r2SCAN ΔSCF on r2SCAN+rVV10 geometries predicts that a surface Ni atom (bonded to 4 Si, and to 2 C of the adsorbate; 0.2 Å above the adsorbate-free surface's top heavy atom) beside intact adsorbed acetylacetone (enol) on pristine (010) facet of Pnma NiSi (smallest lattice constant b) (θ = 0.89 nm⁻²) (remark: its lab check passed, but had no case like this; the thin slab distorts; the surface is metastable, as it has a lower form) has an E_B(Ni 2p3/2) − E_B(substrate Ni 2p3/2) of -0.71 eV, a Ni 2p3/2 core-level shift excluding final-state screening, relative to the same line of the substrate of -0.74 eV and a screening component of the substrate-referenced nickel 2p3/2 binding-energy shift of 0.03 eV.